At the PET-OMAD-S (machine-learned potential) level, Hf₃Si₂ (No. 194) shows an energy of formation of -0.17 eV/atom.

At the rigid-ion Morse (force field) level, Ti₂AlCuO₆ (No. 146) (biaxial ε∥ = -1.2%, (0001) plane) shows an energy relative to the unstrained cell of 4.003 meV/atom and a mean in-plane stress, positive in tension of -5.776 GPa.